First-principles data

With HSE06, we obtain for N on O's site in amorphous In-Ga-Zn oxide (In:Ga:Zn = 10:1:1) (at an O site originally bonded to In at 2.09 Å, In at 2.15 Å, In at 2.26 Å, In at 2.42 Å) (remark: a learned potential made the glass; not checked against measurements, and a related check on crystals missed; one site in one model) a reaction energy of filling the O vacancy (negative if favourable) (from ½N2, charge 0 when empty and -1 when filled, Fermi level at the conduction band minimum) of 0.94 eV and a reaction energy of filling the O vacancy (negative if favourable) (from ½N2, charge +2 when empty and -1 when filled, Fermi level at the conduction band minimum) of 1.15 eV. Calculations on fluorine incorporated in place of oxygen in the amorphous InGaZnO4 network (O site originally coordinated by Ga (1.89 Å), Zn (1.95 Å) and In (2.12 Å)) with HSE06 (remark: a learned potential made the glass; not checked against measurements; one site in one model) yield a reaction energy of filling the O vacancy (negative if favourable) (from ½F2, charge 0 when empty and +1 when filled, Fermi level at the conduction band minimum) of -4.87 eV and a reaction energy of filling the O vacancy (negative if favourable) (from ½F2, charge +2 when empty and +1 when filled, Fermi level at the conduction band minimum) of -4.93 eV. With r²SCAN, we obtain for one F atom replacing one O atom in amorphous In-Ga-Zn oxide (In:Ga:Zn atomic ratio 1:3:2) (in place of an O atom that had two Ga neighbors at 1.82 and 1.88 Å and one Zn neighbor at 1.94 Å) (remark: a learned potential made the glass; not checked against measurements; one site in one model) a reaction energy of filling the O vacancy (negative if favourable) (from ½F2, charge 0 when empty and +1 when filled, Fermi level at the conduction band minimum) of -4.34 eV and a reaction energy of filling the O vacancy (negative if favourable) (from ½F2, charge +2 when empty and +1 when filled, Fermi level at the conduction band minimum) of -5.00 eV. Calculations on F on O's site in amorphous Ga2O3 (at an O site originally bonded to Ga at 1.90 Å, Ga at 1.90 Å, Ga at 1.98 Å) with r²SCAN (remark: a learned potential made the glass; not checked against measurements; one site in one model) yield a reaction energy of filling the O vacancy (negative if favourable) (from ½F2, charge 0 when empty and +1 when filled, Fermi level at the conduction band minimum) of -4.36 eV and a reaction energy of filling the O vacancy (negative if favourable) (from ½F2, charge +2 when empty and +1 when filled, Fermi level at the conduction band minimum) of -5.04 eV. Calculations on a substitutional fluorine impurity (F_O) in an amorphous oxide of In and Ga in the atomic ratio 1:1 (in place of an O atom that had two Ga neighbors at 1.88 and 1.93 Å and one In neighbor at 2.17 Å) with r²SCAN (remark: a learned potential made the glass; not checked against measurements; one site in one model; includes a lasting rearrangement of the glass) yield a reaction energy of filling the O vacancy (negative if favourable) (from ½F2, charge 0 when empty and +1 when filled, Fermi level at the conduction band minimum) of -5.31 eV and a reaction energy of filling the O vacancy (negative if favourable) (from ½F2, charge +2 when empty and +1 when filled, Fermi level at the conduction band minimum) of -4.17 eV. With r²SCAN, we obtain for Cl on O's site in amorphous In-Ga oxide (In:Ga = 1:2) (mean over sites) (remark: a learned potential made the glass; not checked against measurements) a reaction energy of filling the O vacancy (negative if favourable) (from ½Cl2, charge 0 when empty and +1 when filled, Fermi level at the conduction band minimum) of -1.97 eV and a reaction energy of filling the O vacancy (negative if favourable) (from ½Cl2, charge +2 when empty and +1 when filled, Fermi level at the conduction band minimum) of -1.72 eV. Calculations on one N atom replacing one O atom in amorphous In-Ga-Zn oxide (In:Ga:Zn atomic ratio 5:1:6) (nearest neighbors of the original O atom: In (2.03 Å), Zn (2.05 Å), In (2.09 Å), Zn (2.44 Å)) with HSE06 (relaxed in HSE06) (remark: a learned potential made the glass; not checked against measurements, and a related check on crystals missed; one site in one model) yield a reaction energy of filling the O vacancy (negative if favourable) (from ½N2, charge 0 when empty and -1 when filled, Fermi level at the conduction band minimum) of 1.94 eV and a reaction energy of filling the O vacancy (negative if favourable) (from ½N2, charge +2 when empty and -1 when filled, Fermi level at the conduction band minimum) of 1.61 eV. With r²SCAN, we obtain for a substitutional fluorine impurity (F_O) in an amorphous oxide of In and Zn in the atomic ratio 5:1 (on a fourfold-coordinated O site with In neighbors at 2.08, 2.17, 2.28 and 2.29 Å in the defect-free host) (remark: a learned potential made the glass; not checked against measurements; one site in one model) a reaction energy of filling the O vacancy (negative if favourable) (from ½F2, charge +2 when empty and +1 when filled, Fermi level at the conduction band minimum) of -2.87 eV. With HISS, we obtain for N on O's site in amorphous Ga-Zn oxide (Ga:Zn = 5:1) (at an O site originally bonded to Ga at 1.79 Å, Ga at 1.88 Å, Ga at 1.91 Å) (remark: a learned potential made the glass; not checked against measurements, and a related check on crystals missed; one site in one model) a reaction energy of filling the O vacancy (negative if favourable) (from ½N2, charge 0 when empty and -1 when filled, Fermi level at the conduction band minimum) of -0.90 eV. Calculations on a substitutional fluorine impurity (F_O) in an amorphous oxide of Ga and Zn in the atomic ratio 2:1 (in place of an O atom that had two Ga neighbors at 1.83 and 1.94 Å and one Zn neighbor at 2.09 Å) with HSE06 (remark: a learned potential made the glass; not checked against measurements; one site in one model) yield a reaction energy of filling the O vacancy (negative if favourable) (from ½F2, charge 0 when empty and +1 when filled, Fermi level at the conduction band minimum) of -3.96 eV and a reaction energy of filling the O vacancy (negative if favourable) (from ½F2, charge +2 when empty and +1 when filled, Fermi level at the conduction band minimum) of -5.35 eV. Calculations on a substitutional nitrogen impurity (N_O) in an amorphous oxide of In and Ga in the atomic ratio 3:1 (in place of an O atom that had two Ga neighbors at 1.84 and 1.88 Å and one In neighbor at 2.18 Å) with r²SCAN (remark: a learned potential made the glass; not checked against measurements, and a related check on crystals missed; one site in one model) yield a reaction energy of filling the O vacancy (negative if favourable) (from ½N2, charge 0 when empty and -1 when filled, Fermi level at the conduction band minimum) of 0.25 eV and a reaction energy of filling the O vacancy (negative if favourable) (from ½N2, charge +2 when empty and -1 when filled, Fermi level at the conduction band minimum) of 0.67 eV. Calculations on one Cl atom replacing one O atom in amorphous In-Ga-Zn oxide (In:Ga:Zn atomic ratio 1:2:1) (in place of an O atom that had two Ga neighbors at 1.84 and 1.87 Å and one Zn neighbor at 2.33 Å) with r²SCAN (remark: a learned potential made the glass; not checked against measurements; one site in one model) yield a reaction energy of filling the O vacancy (negative if favourable) (from ½Cl2, charge 0 when empty and +1 when filled, Fermi level at the conduction band minimum) of -2.72 eV and a reaction energy of filling the O vacancy (negative if favourable) (from ½Cl2, charge +2 when empty and +1 when filled, Fermi level at the conduction band minimum) of -2.45 eV. Calculations on a substitutional fluorine impurity (F_O) in an amorphous oxide of In and Zn in the atomic ratio 2:1 (at an O site originally bonded to Zn at 1.87 Å, In at 2.04 Å, Zn at 2.05 Å) with DD-PBE0 (remark: a learned potential made the glass; not checked against measurements; one site in one model) yield a reaction energy of filling the O vacancy (negative if favourable) (from ½F2, charge 0 when empty and +1 when filled, Fermi level at the conduction band minimum) of -3.79 eV and a reaction energy of filling the O vacancy (negative if favourable) (from ½F2, charge +2 when empty and +1 when filled, Fermi level at the conduction band minimum) of -5.23 eV. Calculations on one F atom replacing one O atom in amorphous In-Ga-Zn oxide (In:Ga:Zn atomic ratio 1:1:2) (at an O site with original Zn–O bonds of 1.97 and 2.07 Å and In–O bonds of 2.13 and 2.29 Å) with HSE06 (relaxed in HSE06) (remark: a learned potential made the glass; not checked against measurements; one site in one model) yield a reaction energy of filling the O vacancy (negative if favourable) (from ½F2, charge 0 when empty and +1 when filled, Fermi level at the conduction band minimum) of -4.30 eV and a reaction energy of filling the O vacancy (negative if favourable) (from ½F2, charge +2 when empty and +1 when filled, Fermi level at the conduction band minimum) of -5.25 eV. Calculations on N on O's site in amorphous In-Ga-Zn oxide (In:Ga:Zn = 2:1:1) (at an O site originally bonded to Zn at 1.91 Å, Zn at 1.95 Å, In at 2.18 Å, In at 2.28 Å) with HISS (remark: a learned potential made the glass; not checked against measurements, and a related check on crystals missed; one site in one model) yield a reaction energy of filling the O vacancy (negative if favourable) (from ½N2, charge 0 when empty and -1 when filled, Fermi level at the conduction band minimum) of -0.51 eV and a reaction energy of filling the O vacancy (negative if favourable) (from ½N2, charge +2 when empty and -1 when filled, Fermi level at the conduction band minimum) of -0.63 eV. With HSE06, we obtain for a substitutional nitrogen impurity (N_O) in an amorphous oxide of Ga and Zn in the atomic ratio 1:5 (on a fourfold-coordinated O site with Zn neighbors at 1.82, 2.05, 2.12 and 2.18 Å in the defect-free host) (remark: a learned potential made the glass; not checked against measurements, and a related check on crystals missed; one site in one model) a reaction energy of filling the O vacancy (negative if favourable) (from ½N2, charge 0 when empty and -1 when filled, Fermi level at the conduction band minimum) of 0.29 eV and a reaction energy of filling the O vacancy (negative if favourable) (from ½N2, charge +2 when empty and -1 when filled, Fermi level at the conduction band minimum) of -0.22 eV. With HSE06 (relaxed in HSE06), we obtain for F on O's site in amorphous In-Zn oxide (In:Zn = 1:2) (at an O site originally bonded to Zn at 1.88 Å, Zn at 1.92 Å, Zn at 1.94 Å, Zn at 2.12 Å) (remark: a learned potential made the glass; not checked against measurements; one site in one model) a reaction energy of filling the O vacancy (negative if favourable) (from ½F2, charge 0 when empty and +1 when filled, Fermi level at the conduction band minimum) of -4.62 eV and a reaction energy of filling the O vacancy (negative if favourable) (from ½F2, charge +2 when empty and +1 when filled, Fermi level at the conduction band minimum) of -3.87 eV. Calculations on one Cl atom replacing one O atom in amorphous In-Ga-Zn oxide (In:Ga:Zn atomic ratio 4:2:3) (at the position of a host O atom formerly bound to In (2.05 Å), In (2.10 Å) and In (2.11 Å)) with HSE06 (remark: a learned potential made the glass; not checked against measurements; one site in one model) yield a reaction energy of filling the O vacancy (negative if favourable) (from ½Cl2, charge 0 when empty and +1 when filled, Fermi level at the conduction band minimum) of -1.33 eV and a reaction energy of filling the O vacancy (negative if favourable) (from ½Cl2, charge +2 when empty and +1 when filled, Fermi level at the conduction band minimum) of -1.77 eV. With DD-PBE0, we obtain for a substitutional fluorine impurity (F_O) in an amorphous oxide of Ga and Zn in the atomic ratio 1:2 (on a fourfold-coordinated O site with Zn neighbors at 1.90, 1.92, 1.95 and 2.04 Å in the defect-free host) (remark: a learned potential made the glass; not checked against measurements; one site in one model) a reaction energy of filling the O vacancy (negative if favourable) (from ½F2, charge 0 when empty and +1 when filled, Fermi level at the conduction band minimum) of -3.48 eV and a reaction energy of filling the O vacancy (negative if favourable) (from ½F2, charge +2 when empty and +1 when filled, Fermi level at the conduction band minimum) of -5.22 eV. Calculations on a substitutional fluorine impurity (F_O) in an amorphous oxide of In and Zn in the atomic ratio 1:5 (site mean) with HISS (remark: a learned potential made the glass; not checked against measurements; the sites that gave a value needn't be typical) yield a reaction energy of filling the O vacancy (negative if favourable) (from ½F2, charge 0 when empty and +1 when filled, Fermi level at the conduction band minimum) of -4.76 eV and a reaction energy of filling the O vacancy (negative if favourable) (from ½F2, charge +2 when empty and +1 when filled, Fermi level at the conduction band minimum) of -4.90 eV. With DD-PBE0, we obtain for one F atom replacing one O atom in amorphous In-Ga-Zn oxide (In:Ga:Zn atomic ratio 5:1:3) (O site, defect-free cell: d(O–Ga) = 1.92 Å, d(O–Zn) = 2.14 Å, d(O–In) = 2.26, 2.28 Å) (remark: a learned potential made the glass; not checked against measurements; one site in one model) a reaction energy of filling the O vacancy (negative if favourable) (from ½F2, charge 0 when empty and +1 when filled, Fermi level at the conduction band minimum) of -4.66 eV and a reaction energy of filling the O vacancy (negative if favourable) (from ½F2, charge +2 when empty and +1 when filled, Fermi level at the conduction band minimum) of -4.75 eV. With HSE06 (relaxed in HSE06), we obtain for one N atom replacing one O atom in amorphous In-Ga-Zn oxide (In:Ga:Zn atomic ratio 2:1:2) (O site, defect-free cell: d(O–Zn) = 1.88 Å, d(O–Ga) = 2.07 Å, d(O–In) = 2.16, 2.34 Å) (remark: a learned potential made the glass; not checked against measurements, and a related check on crystals missed; one site in one model) a reaction energy of filling the O vacancy (negative if favourable) (from ½N2, charge 0 when empty and -1 when filled, Fermi level at the conduction band minimum) of 0.26 eV and a reaction energy of filling the O vacancy (negative if favourable) (from ½N2, charge +2 when empty and -1 when filled, Fermi level at the conduction band minimum) of 0.85 eV. Calculations on one N atom replacing one O atom in amorphous In-Ga-Zn oxide (In:Ga:Zn atomic ratio 3:2:1) (at the position of a host O atom formerly bound to In (2.08 Å), In (2.13 Å) and In (2.27 Å)) with r²SCAN (remark: a learned potential made the glass; not checked against measurements, and a related check on crystals missed; one site in one model) yield a reaction energy of filling the O vacancy (negative if favourable) (from ½N2, charge 0 when empty and -1 when filled, Fermi level at the conduction band minimum) of 0.65 eV and a reaction energy of filling the O vacancy (negative if favourable) (from ½N2, charge +2 when empty and -1 when filled, Fermi level at the conduction band minimum) of 0.41 eV. With HSE06 (relaxed in HSE06), we obtain for one F atom replacing one O atom in amorphous In-Ga-Zn oxide (In:Ga:Zn atomic ratio 2:1:3) (O site, original bond lengths Ga–O 1.86 Å, Zn–O 1.99 and 2.07 Å, In–O 2.24 Å) (remark: a learned potential made the glass; not checked against measurements; one site in one model) a reaction energy of filling the O vacancy (negative if favourable) (from ½F2, charge 0 when empty and +1 when filled, Fermi level at the conduction band minimum) of -3.29 eV.